Computed values

| crystal | space group | theory | result |
|---|---|---|---|
| Zn$_{2}$ZrO$_{4}$ | No. 74 | r²SCAN+D3(BJ) | lowest optical-branch frequency at the BZ center (negative for an imaginary mode) 47.37 cm-1; average high-frequency dielectric constant 4.265; directionally averaged long-wavelength refractive index 2.065 |
| In4NSb3 | Amm2 | PET-MAD-S 1.6 (machine-learned potential) | lowest optical-branch frequency at the BZ center (negative for an imaginary mode) 26.93 cm-1 |